Calculated properties

Calculations on tetragonal Ru4TaTi3 (I4/mmm, tetragonal) with r2SCAN yield a plasma frequency of 4.45 eV, a rms Fermi velocity of 6.25 ×10⁵ m/s, a resistivity times mean free path of 15.9 ×10⁻¹⁶ Ω m², a lowest plasma frequency of 4.42 eV, a highest plasma frequency of 4.51 eV and a resistivity times mean free path along best axis of 15.9 ×10⁻¹⁶ Ω m². Calculations on CeAu2Al2 (P4/nmm) with r2SCAN yield a net moment of 0.0 μB per atom. Calculations on monoclinic AgHoRaS3 (C2/m, monoclinic) with HSE06 (remark: 4f levels left out) yield a calculated least direct gap of 2.02 eV, a calculated band gap with spin-orbit coupling of 1.95 eV and a calculated least direct gap with spin-orbit coupling of 2.00 eV. With r2SCAN, we obtain for hexagonal GaMg2 (P-62c, hexagonal) an interband ε2 (0.5 eV) of 82, an interband ε2 (0.75 eV) of 84, an interband ε2 (1 eV) of 51, an interband ε2 (1.25 eV) of 44, an interband ε2 (1.5 eV) of 55 and an interband ε2 (2 eV) of 43. With r2SCAN, we obtain for tetragonal Ba2CuPt3Sb4 (P-4m2, tetragonal) a mean interband ε2 from 800 to 2500 nm of 25. With r2SCAN, we obtain for tetragonal InLaMg2 (P4/mmm, tetragonal) an electrons per atom (filled shells, La 5d) of 2.9, a band centre from the Fermi level (filled shells, La 5d) of -1.24 eV, an electrons per atom (filled shells, La 4f) of 0.1, a band centre from the Fermi level (filled shells, La 4f) of -0.83 eV, an electrons per atom (filled shells, In 5s) of 1.4 and a band centre from the Fermi level (filled shells, In 5s) of -5.05 eV. With r2SCAN, we obtain for tetragonal AuIn4Rh5 (P4/mmm, tetragonal) an interband ε2 (0.5 eV) of 47, an interband ε2 (0.75 eV) of 36, an interband ε2 (1 eV) of 33, an interband ε2 (1.25 eV) of 29, an interband ε2 (1.5 eV) of 24 and an interband ε2 (2 eV) of 18. With r²SCAN+rVV10, we obtain for monoclinic AuBa6Pd2 (C2/m, monoclinic) a magnetisation of 0.017 T and a spin polarisation at Fermi level of 27 %. Calculations on orthorhombic Ni2SiZr (Cmcm, orthorhombic) with r2SCAN yield a quadrupole coupling size (Zr) of 19.2 MHz, a highest NQR line (Zr) of 5.73 MHz, a field gradient Vzz (Si) of 1.20 ×10²¹ V/m² and a field gradient's asymmetry (Si) of 0.07. With r2SCAN, we obtain for Mn6Ga5Al (Cmmm) a nearest neighbours (Mn–Ga) of 2.67 Å and a nearest neighbours (Mn–Al) of 2.68 Å. With r2SCAN, we obtain for monoclinic B2Se4Sr (Cc, monoclinic) a mean electron mass of 1.20 electron masses. Calculations on orthorhombic BaSi6 (Cmcm, orthorhombic) with r2SCAN yield a colour CIELAB (L*) of 72, a colour CIELAB (a*) of -1, a colour CIELAB (b*) of -9 and a colour CIELAB (C*) of 9.